First-principles data

[r²SCAN] rhombohedral Ca3RhO6 (space group R-3): field gradient Vzz (Ca) = -1.74 ×10²¹ V/m², field gradient's asymmetry (Ca) = 0.19, quadrupole coupling size (Ca) = 1.72 MHz, highest NQR line (Ca) = 0.367 MHz
[r2SCAN+rVV10] Y4BiTe3 (space group Cmmm): field gradient Vzz (Bi) = -2.36 ×10²¹ V/m², field gradient's asymmetry (Bi) = 0.60, quadrupole coupling size (Bi) = 24.1 MHz, highest NQR line (Bi) = 3.90 MHz
[r²SCAN] CdGaAsS (space group R3m): field gradient Vzz (As) = -4.66 ×10²¹ V/m², field gradient's asymmetry (As) = 0.00, quadrupole coupling size (As) = 35.0 MHz, highest NQR line (As) = 17.5 MHz, field gradient Vzz (S) = 4.64 ×10²¹ V/m², field gradient's asymmetry (S) = 0.00
[r²SCAN] LaAg2InF8 (space group P2/m): field gradient Vzz (In) = 8.21 ×10²¹ V/m², field gradient's asymmetry (In) = 0.07, quadrupole coupling size (In) = 153 MHz, highest NQR line (In) = 25.5 MHz
[r2SCAN+rVV10] monoclinic SbP3Se9 (space group Cc): field gradient Vzz (Sb) = -18.1 ×10²¹ V/m², field gradient's asymmetry (Sb) = 0.24, quadrupole coupling size (Sb) = 237 MHz, highest NQR line (Sb) = 70.4 MHz
[r2SCAN+rVV10] tetragonal C3H2O4 (space group P41212): field gradient Vzz (H) = 2.62 ×10²¹ V/m², field gradient's asymmetry (H) = 0.06, quadrupole coupling size (H) = 0.181 MHz, highest NQR line (H) = 0.138 MHz
[r2SCAN+rVV10] trigonal Ta2WTe4Se2 (space group P3m1): field gradient Vzz (W) = -21.6 ×10²¹ V/m², field gradient's asymmetry (W) = 0.00
[r2SCAN+U+rVV10] LiV2F10·2H2O (space group P1): field gradient Vzz (Li) = 0.09 ×10²¹ V/m², field gradient's asymmetry (Li) = 0.15, quadrupole coupling size (Li) = 0.087 MHz, highest NQR line (Li) = 0.044 MHz
[r²SCAN] rhombohedral Hf3NbC2N2 (space group R-3m): field gradient Vzz (N) = -0.32 ×10²¹ V/m², field gradient's asymmetry (N) = 0.00, quadrupole coupling size (N) = 0.159 MHz, highest NQR line (N) = 0.119 MHz
[r²SCAN] Y4Co4In (space group C2/m): field gradient Vzz (In) = 13.8 ×10²¹ V/m², field gradient's asymmetry (In) = 0.35, quadrupole coupling size (In) = 258 MHz, highest NQR line (In) = 42.6 MHz
[r²SCAN] tetragonal Ni5Ga2Ge (space group I4/mmm): field gradient Vzz (Ga) = -4.52 ×10²¹ V/m², field gradient's asymmetry (Ga) = 0.00, quadrupole coupling size (Ga) = 18.7 MHz, highest NQR line (Ga) = 9.34 MHz, field gradient Vzz (Ge) = 0.33 ×10²¹ V/m², field gradient's asymmetry (Ge) = 0.00
[r2SCAN+rVV10] monoclinic Ca2InBiAs (space group P21/m): field gradient Vzz (In) = -5.10 ×10²¹ V/m², field gradient's asymmetry (In) = 0.78, quadrupole coupling size (In) = 95.1 MHz, highest NQR line (In) = 15.0 MHz, field gradient Vzz (Bi) = -72.0 ×10²¹ V/m², field gradient's asymmetry (Bi) = 0.52
[r²SCAN] orthorhombic Ca4FeN4 (space group Ibca): field gradient Vzz (Fe) = -4.66 ×10²¹ V/m², field gradient's asymmetry (Fe) = 0.43
[r2SCAN+U] Ca4NiCo3Si8O24 (space group P1): field gradient Vzz (Ni) = -0.83 ×10²¹ V/m², field gradient's asymmetry (Ni) = 0.65, quadrupole coupling size (Ni) = 3.24 MHz, highest NQR line (Ni) = 1.73 MHz
[r²SCAN] trigonal Y2ZrZn3 (space group P-3m1): field gradient Vzz (Y) = 0.99 ×10²¹ V/m², field gradient's asymmetry (Y) = 0.14, field gradient Vzz (Zr) = -2.11 ×10²¹ V/m², field gradient's asymmetry (Zr) = 0.02, quadrupole coupling size (Zr) = 8.96 MHz, highest NQR line (Zr) = 2.69 MHz
[r²SCAN] VMo2B2 (space group P4/mbm): field gradient Vzz (V) = -0.92 ×10²¹ V/m², field gradient's asymmetry (V) = 0.00, quadrupole coupling size (V) = 1.15 MHz, highest NQR line (V) = 0.247 MHz, field gradient Vzz (Mo) = -1.60 ×10²¹ V/m², field gradient's asymmetry (Mo) = 0.76
[r2SCAN+rVV10] orthorhombic Rb7TeCl5 (space group Cmcm): field gradient Vzz (Te) = -12.7 ×10²¹ V/m², field gradient's asymmetry (Te) = 0.04
[r²SCAN] monoclinic Hf2TiSe4 (space group C2/m): field gradient Vzz (Hf) = -12.0 ×10²¹ V/m², field gradient's asymmetry (Hf) = 0.09, quadrupole coupling size (Hf) = 977 MHz, highest NQR line (Hf) = 209 MHz, field gradient Vzz (Ti) = -2.57 ×10²¹ V/m², field gradient's asymmetry (Ti) = 0.75
[r²SCAN] orthorhombic TlSrAlF6 (space group Imma): field gradient Vzz (Tl) = -9.25 ×10²¹ V/m², field gradient's asymmetry (Tl) = 0.31, field gradient Vzz (Sr) = 7.94 ×10²¹ V/m², field gradient's asymmetry (Sr) = 0.54, quadrupole coupling size (Sr) = 58.6 MHz, highest NQR line (Sr) = 9.52 MHz
[r2SCAN+rVV10] monoclinic Rb2MgU2Se6 (space group C2/m): field gradient Vzz (Rb) = -5.08 ×10²¹ V/m², field gradient's asymmetry (Rb) = 0.06, quadrupole coupling size (Rb) = 16.4 MHz, highest NQR line (Rb) = 8.20 MHz, field gradient Vzz (Mg) = -0.24 ×10²¹ V/m², field gradient's asymmetry (Mg) = 0.29
[r2SCAN+rVV10] orthorhombic K5O2I (space group Cmcm): field gradient Vzz (O) = -1.63 ×10²¹ V/m², field gradient's asymmetry (O) = 0.89, quadrupole coupling size (O) = 1.01 MHz, highest NQR line (O) = 0.271 MHz, field gradient Vzz (I) = 1.87 ×10²¹ V/m², field gradient's asymmetry (I) = 0.30
[r²SCAN] tetragonal Hf4Co4Ge7 (space group I4/mmm): field gradient Vzz (Co) = -3.45 ×10²¹ V/m², field gradient's asymmetry (Co) = 0.81, quadrupole coupling size (Co) = 35.1 MHz, highest NQR line (Co) = 6.99 MHz
[r²SCAN] tetragonal ErPaN2Se (space group I4mm): field gradient Vzz (Se) = -3.60 ×10²¹ V/m², field gradient's asymmetry (Se) = 0.00
[r²SCAN] rhombohedral Y2NiZn16 (space group R3m): field gradient Vzz (Ni) = -1.79 ×10²¹ V/m², field gradient's asymmetry (Ni) = 0.00, quadrupole coupling size (Ni) = 7.00 MHz, highest NQR line (Ni) = 3.50 MHz
[r²SCAN] monoclinic Ni2FeSe4 (space group C2/m): field gradient Vzz (Ni) = 0.89 ×10²¹ V/m², field gradient's asymmetry (Ni) = 0.46, quadrupole coupling size (Ni) = 3.50 MHz, highest NQR line (Ni) = 1.81 MHz, field gradient Vzz (Fe) = -3.54 ×10²¹ V/m², field gradient's asymmetry (Fe) = 0.39
[r²SCAN] rhombohedral Ag2GaAl2 (space group R-3m): field gradient Vzz (Al) = -0.86 ×10²¹ V/m², field gradient's asymmetry (Al) = 0.00, quadrupole coupling size (Al) = 3.04 MHz, highest NQR line (Al) = 0.913 MHz
[r2SCAN+rVV10] orthorhombic BaTh2ZnP4 (space group Cmcm): field gradient Vzz (Ba) = 1.83 ×10²¹ V/m², field gradient's asymmetry (Ba) = 0.14, quadrupole coupling size (Ba) = 10.5 MHz, highest NQR line (Ba) = 5.25 MHz, field gradient Vzz (Th) = 6.08 ×10²¹ V/m², field gradient's asymmetry (Th) = 0.44
[r²SCAN] hexagonal ErNiIn (space group P-62m): field gradient Vzz (In) = -4.22 ×10²¹ V/m², field gradient's asymmetry (In) = 0.60, quadrupole coupling size (In) = 78.7 MHz, highest NQR line (In) = 12.7 MHz
[r²SCAN] rhombohedral Li4Dy3YS8 (space group R-3m): field gradient Vzz (Y) = 1.03 ×10²¹ V/m², field gradient's asymmetry (Y) = 0.00
[r2SCAN+rVV10] rhombohedral Cs3K3SrI8 (space group R-3m): field gradient Vzz (Cs) = -4.70 ×10²¹ V/m², field gradient's asymmetry (Cs) = 0.06, quadrupole coupling size (Cs) = 0.390 MHz, highest NQR line (Cs) = 0.084 MHz, field gradient Vzz (K) = 0.45 ×10²¹ V/m², field gradient's asymmetry (K) = 0.33
[r²SCAN] rhombohedral Fe4CoGe2 (space group R-3m): field gradient Vzz (Co) = -2.12 ×10²¹ V/m², field gradient's asymmetry (Co) = 0.00, quadrupole coupling size (Co) = 21.5 MHz, highest NQR line (Co) = 4.61 MHz, field gradient Vzz (Ge) = 4.56 ×10²¹ V/m², field gradient's asymmetry (Ge) = 0.00
[r2SCAN+U] V2P3O10 (space group P21/m): field gradient Vzz (V) = -5.57 ×10²¹ V/m², field gradient's asymmetry (V) = 0.32, quadrupole coupling size (V) = 7.01 MHz, highest NQR line (V) = 1.49 MHz